Within transition-state theory on r²SCAN+rVV10, 3-hexyne adsorbed on pristine Ru(0001) (surface cell area 1.01 nm²) is found to have a molecular desorption activation energy from the local Arrhenius slope at 250 °C of 3.57 eV, a log10 of the prefactor of molecular desorption in s⁻¹ at 250 °C of 18.8, a log10 of the first-order rate constant for molecular desorption in s⁻¹ at 150 °C of -23.7, a log10 of the first-order rate constant for molecular desorption in s⁻¹ at 250 °C of -15.5, a log10 of the first-order rate constant for molecular desorption in s⁻¹ at 350 °C of -10.0 and a log10 of the first-order rate constant for molecular desorption in s⁻¹ at 450 °C of -6.1. Within transition-state theory on r²SCAN+rVV10, bis(cyclopentadienyl)dihydridomolybdenum adsorbed on a full inhibitor layer of bis(dimethylamino)dimethylsilane (bound by SiMe2(NMe2)2 + H* → SiC4H12N* + C2H7N; 2.1 per nm²) on a-SiO2 (4.1 OH/nm²) (surface cell area 1.45 nm²) (remark: not checked against measurements; one patch of a glass that a learned potential made; the slab has a lower form; with estimated vibrations) is found to have a molecular desorption activation energy from the local Arrhenius slope at 250 °C of 0.68 eV, a log10 of the prefactor of molecular desorption in s⁻¹ at 250 °C of 17.0, a log10 of the first-order rate constant for molecular desorption in s⁻¹ at 150 °C of 8.9, a log10 of the first-order rate constant for molecular desorption in s⁻¹ at 250 °C of 10.5 and a log10 of the first-order rate constant for molecular desorption in s⁻¹ at 350 °C of 11.5. Tricarbonyl(trimethylenemethane)ruthenium adsorbed on a full inhibitor layer of trimethoxy(propyl)silane (bound by Si(nPr)(OMe)3 + H* → SiC5H13O2* + CH4O; 2.5 per nm²), less one molecule per cell, on a-HfO2 (6.7 OH/nm²) (surface cell area 1.19 nm²) was studied in transition-state theory on optB88-vdW//r²SCAN+rVV10 (remark: not checked against measurements; one patch of a glass that a learned potential made; with estimated vibrations), where its molecular desorption activation energy from the local Arrhenius slope at 250 °C equals 0.79 eV, its log10 of the first-order rate constant for molecular desorption in s⁻¹ at 150 °C equals 8.1, its log10 of the first-order rate constant for molecular desorption in s⁻¹ at 250 °C equals 9.9 and its log10 of the first-order rate constant for molecular desorption in s⁻¹ at 350 °C equals 11.1. Within transition-state theory on r²SCAN+rVV10, WCl5 adsorbed on a full inhibitor layer of bis(dimethylamino)dimethylsilane (bound by SiMe2(NMe2)2 → SiC4H12N* + C2H6N*; 1.3 per nm²) on pristine W(110) (surface cell area 1.48 nm²) (remark: not checked against measurements; it binds more strongly between the inhibitors; the adsorbed precursor is ionized, so this holds only at about one per cell; with estimated vibrations) is found to have a molecular desorption activation energy from the local Arrhenius slope at 400 °C of 1.34 eV, a log10 of the prefactor of molecular desorption in s⁻¹ at 400 °C of 17.0, a log10 of the first-order rate constant for molecular desorption in s⁻¹ at 250 °C of 4.0, a log10 of the first-order rate constant for molecular desorption in s⁻¹ at 400 °C of 7.0 and a log10 of the first-order rate constant for molecular desorption in s⁻¹ at 550 °C of 8.8. Within transition-state theory on r²SCAN+rVV10, trimethylaluminium adsorbed on a full inhibitor layer of acetic acid (bound by AcOH → C2H3O2* + ½ H2; 6.7 per nm²), less one molecule per cell, on pristine Cu(111) (surface cell area 1.48 nm²) (remark: not checked against measurements; the inhibitors move aside, over an unknown barrier; with estimated vibrations) is found to have a molecular desorption activation energy from the local Arrhenius slope at 250 °C of 1.22 eV, a log10 of the prefactor of molecular desorption in s⁻¹ at 250 °C of 17.4, a log10 of the first-order rate constant for molecular desorption in s⁻¹ at 150 °C of 2.8, a log10 of the first-order rate constant for molecular desorption in s⁻¹ at 250 °C of 5.6 and a log10 of the first-order rate constant for molecular desorption in s⁻¹ at 350 °C of 7.5. Tetrakis(dimethylamido)hafnium adsorbed on amorphous Si2N2O with 1.7 NH2, 3.4 OH and 3.4 NH per nm² (1.18 nm² cell) was studied in transition-state theory on ωB97M-V//r²SCAN+rVV10 (remark: not checked against measurements; crowded by its periodic images; one patch of a glass that a learned potential made; the adsorbed molecule has a nearly broken bond; the slab has a lower form), where its molecular desorption activation energy from the local Arrhenius slope at 250 °C equals 1.56 eV, its log10 of the first-order rate constant for molecular desorption in s⁻¹ at 150 °C equals 5.8, its log10 of the first-order rate constant for molecular desorption in s⁻¹ at 250 °C equals 9.4 and its log10 of the first-order rate constant for molecular desorption in s⁻¹ at 350 °C equals 11.8. MoF6 adsorbed on non-crystalline Al2O3 with an areal fluorine density of 7.2 atoms nm⁻² (surface cell area 1.11 nm²) was studied in transition-state theory on r²SCAN+rVV10 (remark: not checked against measurements; a lower, reacted state exists; includes a rearrangement of the surface; one patch of a glass that a learned potential made; the slab has a lower form), where its molecular desorption activation energy from the local Arrhenius slope at 250 °C equals 2.10 eV, its log10 of the prefactor of molecular desorption in s⁻¹ at 250 °C equals 18.0, its log10 of the first-order rate constant for molecular desorption in s⁻¹ at 150 °C equals -7.1, its log10 of the first-order rate constant for molecular desorption in s⁻¹ at 250 °C equals -2.3, its log10 of the first-order rate constant for molecular desorption in s⁻¹ at 350 °C equals 1.0 and its log10 of the first-order rate constant for molecular desorption in s⁻¹ at 450 °C equals 3.3. Within transition-state theory on rev-vdW-DF2//r²SCAN+rVV10, tricarbonyl(cycloheptatriene)molybdenum adsorbed on a full inhibitor layer of acetic acid (bound by AcOH → C2H3O2* + ½ H2; 5.6 per nm²), less one molecule per cell, on TiN (100), bare (surface cell area 1.78 nm²) (remark: not checked against measurements; with estimated vibrations) is found to have a molecular desorption activation energy from the local Arrhenius slope at 250 °C of 0.88 eV, a log10 of the first-order rate constant for molecular desorption in s⁻¹ at 150 °C of 9.7, a log10 of the first-order rate constant for molecular desorption in s⁻¹ at 250 °C of 11.7 and a log10 of the first-order rate constant for molecular desorption in s⁻¹ at 350 °C of 13.1. Within transition-state theory on r²SCAN+rVV10, bis(ethylcyclopentadienyl)ruthenium adsorbed on a full inhibitor layer of aniline (bound by aniline + OH* → C6H6N* + H2O; 2.7 per nm²) on a-TiO2 (4.1 OH/nm²) (surface cell area 1.46 nm²) (remark: not checked against measurements; one patch of a glass that a learned potential made; with estimated vibrations) is found to have a molecular desorption activation energy from the local Arrhenius slope at 250 °C of 0.99 eV, a log10 of the prefactor of molecular desorption in s⁻¹ at 250 °C of 18.2, a log10 of the first-order rate constant for molecular desorption in s⁻¹ at 150 °C of 6.5, a log10 of the first-order rate constant for molecular desorption in s⁻¹ at 250 °C of 8.7 and a log10 of the first-order rate constant for molecular desorption in s⁻¹ at 350 °C of 10.3. Within transition-state theory on r²SCAN+rVV10, Mo(CO)6 adsorbed on a full inhibitor layer of trimethoxy(phenyl)silane (bound by SiPh(OMe)3 → SiC9H13O3* + ½ H2; 1.3 per nm²) on pristine Mo(110) (surface cell area 1.54 nm²) (remark: not checked against measurements; with estimated vibrations) is found to have a molecular desorption activation energy from the local Arrhenius slope at 250 °C of 0.84 eV, a log10 of the prefactor of molecular desorption in s⁻¹ at 250 °C of 20.5, a log10 of the first-order rate constant for molecular desorption in s⁻¹ at 150 °C of 10.6 and a log10 of the first-order rate constant for molecular desorption in s⁻¹ at 250 °C of 12.5. (dimethylamino)trimethylsilane adsorbed on amorphous Si3N4 with 4.3 F and 4.3 NH per nm² (1.16 nm² cell) was studied in transition-state theory on HSE06-D3(BJ)//r²SCAN+rVV10 (remark: not checked against measurements; one patch of a glass that a learned potential made; the slab has a lower form), where its molecular desorption activation energy from the local Arrhenius slope at 250 °C equals 0.74 eV, its log10 of the first-order rate constant for molecular desorption in s⁻¹ at 150 °C equals 9.3, its log10 of the first-order rate constant for molecular desorption in s⁻¹ at 250 °C equals 10.9, its log10 of the first-order rate constant for molecular desorption in s⁻¹ at 350 °C equals 12.1 and its log10 of the first-order rate constant for molecular desorption in s⁻¹ at 450 °C equals 12.9. Within transition-state theory on optB88-vdW//r²SCAN+rVV10, Hf(NO3)4 adsorbed on Cu2O(100) model of the Cu native oxide, with 5.6 bridging OH sites per nm² (surface cell area 1.43 nm²) (remark: not checked against measurements) is found to have a molecular desorption activation energy from the local Arrhenius slope at 250 °C of 1.61 eV, a log10 of the first-order rate constant for molecular desorption in s⁻¹ at 150 °C of 0.5, a log10 of the first-order rate constant for molecular desorption in s⁻¹ at 250 °C of 4.1, a log10 of the first-order rate constant for molecular desorption in s⁻¹ at 350 °C of 6.6 and a log10 of the first-order rate constant for molecular desorption in s⁻¹ at 450 °C of 8.4. Within transition-state theory on r²SCAN+rVV10, tetrakis(dimethylamido)hafnium adsorbed on a full inhibitor layer of butanethiol (bound by BuSH + OH* → C4H9S* + H2O; 3.1 per nm²), less one molecule per cell, on a-Ta2O5 (4.7 OH/nm²) (surface cell area 1.27 nm²) (remark: not checked against measurements; one patch of a glass that a learned potential made; the slab has a lower form; with estimated vibrations) is found to have a molecular desorption activation energy from the local Arrhenius slope at 250 °C of 1.35 eV, a log10 of the prefactor of molecular desorption in s⁻¹ at 250 °C of 23.7, a log10 of the first-order rate constant for molecular desorption in s⁻¹ at 150 °C of 7.7, a log10 of the first-order rate constant for molecular desorption in s⁻¹ at 250 °C of 10.7 and a log10 of the first-order rate constant for molecular desorption in s⁻¹ at 350 °C of 12.8. Within transition-state theory on r²SCAN+rVV10, dicarbonyl(cyclopentadienyl)(ethyl)ruthenium adsorbed on hydroxylated m-ZrO2(-111) with 4.5 bridging OH/nm² (surface cell area 1.33 nm²) (remark: not checked against measurements) is found to have a molecular desorption activation energy from the local Arrhenius slope at 250 °C of 0.84 eV, a log10 of the prefactor of molecular desorption in s⁻¹ at 250 °C of 18.7, a log10 of the first-order rate constant for molecular desorption in s⁻¹ at 150 °C of 8.6, a log10 of the first-order rate constant for molecular desorption in s⁻¹ at 250 °C of 10.6, a log10 of the first-order rate constant for molecular desorption in s⁻¹ at 350 °C of 11.9 and a log10 of the first-order rate constant for molecular desorption in s⁻¹ at 450 °C of 12.8.